Computed values

Titanium on the tin site in Ba$_2$TiSnO$_6$ [Fm-3m] was studied in HSE06 hybrid DFT, where its transition level above valence band (+2/0) equals 0.77 eV, its transition level below conduction band (+2/0) equals 3.71 eV, its transition level above valence band (0/-1) equals 3.59 eV, its transition level below conduction band (0/-1) equals 0.89 eV, its transition level above valence band (-1/-2) equals 4.14 eV and its transition level below conduction band (-1/-2) equals 0.34 eV.